We ran ωB97M-V/C-PCM//B3LYP-D4 on the reaction GeH(GeH3)(OH)-GeH3 + NH2O⁻ (Ge-Ge cleavage, aqueous, Ge cluster model) (3 additional explicit H₂O, etchant at 1 mol L⁻¹, associative reaction path) (remark: this method missed its lab check) and found that its Gibbs free energy of the reactant complex relative to the separated reactants at 25 °C is -4.0 kJ/mol, its G_rel of the 1st intermediate (adduct, T = 25 °C, referenced to separated reactants) is 4.4 kJ/mol, its relative Gibbs energy ΔG of INT2 (bond cleaved, incoming group bound to the central atom, 25 °C, separated reactants as zero) is 38.2 kJ/mol, its free energy of the H-transfer transition state TS3 relative to the isolated reactants at 25 °C is 60.8 kJ/mol and its ΔG of the product complex vs. separated reactants (25 °C) is 6.3 kJ/mol.